Computed values

Crystal	Symmetry	Functional	Result
CuZn23Mo7TcN32	Cm	HSEsol	heat of formation -0.24 eV/atom
CoSbS3	R-3	r2SCAN meta-GGA	mass density 4.27 g/cm^3; energy relative to the most stable decomposition products 91 meV per atom; cohesive energy of the solid 3.55 eV/atom